DFT results

F on O's site in amorphous InGaZnO4 (cooled at 270 K/ps), at an O site originally bonded to Zn at 1.89 Å, Zn at 1.95 Å, Zn at 2.10 Å, In at 2.17 Å by HISS (remark: a learned potential made the glass; not checked against measurements; one site in one model; includes a lasting rearrangement of the glass) -> (+/-) level's depth below the conduction band minimum 0.16 eV